DFT results

[PET-MAD-S 1.6 (machine-learned potential)] HfSi2C3 [P3m1]: isotropic shear modulus μ (Hill approximation) = 75.02 GPa, E_Hill = 198.0 GPa, elastic stiffness coefficient c11 = 357.2 GPa, elastic stiffness coefficient c12 = 93.15 GPa, elastic stiffness coefficient c13 = 88.39 GPa, elastic stiffness coefficient c33 = 396.0 GPa
[PET-OMAD-S (machine-learned potential)] Zr2TaNbSi4 [P2/m, #10], +2% equibiaxial strain in (100), other strain components zero: E(ε) − E(0) = 11.54 meV per atom, average in-plane stress (tensile positive) = 5.134 GPa
[DFT-LDA] ordered SnS0.5Se0.5 [Pmn21, #31]: mean atomic volume = 24 Å^3/atom
[GGA-PBE] In3Ge2 [C2/m, #12]: density ρ = 6.728 g/cm^3, avg. NN distance rNN = 3.072 Å, lattice constant a = 17.76 Å, lattice parameter b = 3.903 Å, c = 3.557 Å, β (conventional cell) = 101.3 degrees